DFT results

monoclinic HfO2(010) between TiN(001) electrodes, model's only Ti atom bonded to five N in the electrode in a stack
functional: PBEsol on r²SCAN geometries
remark: atoms' shifts narrowly missed their lab check; one small model of the interface; the stack has a lower, rebuilt form
frozen-orbital (initial-state) Ti 2p binding-energy shift w.r.t. the average in the interior of the electrode: -0.10 eV